Calculated properties

Sr-Mg-Pt-Ga compound SrMgPtGa2 (space group Imm2, No. 44)
functional: r²SCAN
hyperbolic bandwidth: 0.00 eV
interband ε2 averaged over 800–2500 nm: 32

cesium rubidium plutonium bromide CsRb2PuBr5 (space group Immm, No. 71)
functional: r2SCAN+rVV10
Pu-projected spin moment magnitude from a calculation with spin-orbit coupling: 5.22 μB
total spin magnetic moment with spin-orbit coupling: 5.83 μB per formula unit

Y2ZrP3 (space group I4/mmm)
functional: r²SCAN
reflectance at 450 nm: 37 %
reflectance at 550 nm: 35 %
reflectance at 633 nm: 32 %
reflectance at 650 nm: 32 %

Ta (space group Im-3m, No. 229)
functional: r²SCAN
PDOS(EF) of tantalum 5d orbitals per eV per atom of Ta: 1.04